fergusonite lutetium tantalate in C2/c, iridium dopant on a lutetium site, 1 in every 4 substituted
functional: MACE-MPA-0 (machine-learned potential)
energy of substitution: 10.4 eV

germanium diselenide in I-42d, molybdenum dopant on a germanium site, 1 in every 10 substituted
functional: HSE06
energy of substitution: 0.9 eV

platinum indium phosphide Pt8In2P in Cmmm, tin dopant on an indium site, 1 in every 6 substituted
functional: r²SCAN
energy of substitution: 0.2 eV

Sr-Ir-Zn-Sn compound SrIrZnSn in R3m, lead dopant on a tin site, 1 in every 8 substituted
functional: HSE06
energy of substitution: 0.6 eV

As1 In5 P2 Sb2 in F222, germanium dopant on an indium site (next to 4 Sb), 1 in every 15 substituted
functional: HSE06
remark: doubtful: it includes the strain energy of another functional's geometry
energy of substitution: 1.2 eV

cadmium mercury zinc selenide Cd2HgZnSe4 in Amm2, antimony dopant on a cadmium site, 1 in every 8 substituted
functional: rev-vdW-DF2
remark: doubtful: it includes the strain energy of another functional's geometry
energy of substitution: 2.0 eV

Ir-Co compound IrCo5 in P-62m, zinc dopant on a cobalt site (next to 9 Co and 3 Ir), 1 in every 30 substituted
functional: PBEsol
energy of substitution: 0.0 eV

Ti2Rh in I4/mmm, Na substituting for Rh, 1 in 9
functional: r²SCAN
energy of substitution: 4.3 eV

As3 Sc4 Te1 in P6_3/mmc, nickel dopant on an arsenic site (site 1 of 2), 1 in every 18 substituted
functional: BEEF-vdW
remark: doubtful: it includes the strain energy of another functional's geometry
energy of substitution: 3.2 eV

Si6C5Ge in Pm, N substituting for C (site 3 of 5), 1 in 10
functional: r2SCAN+SOC
remark: doubtful: it includes the strain energy of another functional's geometry
energy of substitution: 0.1 eV

cadmium zinc sulfide Cd3ZnS4 in P-4m2, gallium dopant on a cadmium site (site 2 of 2), 1 in every 12 substituted
functional: rVV10
remark: doubtful: it includes the strain energy of another functional's geometry
energy of substitution: 0.5 eV

PdTl2F6 in P-3m1, Pb substituting for Tl, 1 in 6
functional: r2SCAN+rVV10
energy of substitution: -0.8 eV